First-principles data

Compound & Case & Functional & Remark & Segregation energy from an interstitial site in bulk TiN (negative if bound) (most stable site) [eV] \\
\hline
interstitial Al at the Σ5 (210)[001] symmetric tilt grain boundary in rock-salt TiN & one solute atom per 0.80 nm² & RPBE & not checked against measurements & -6.70 \\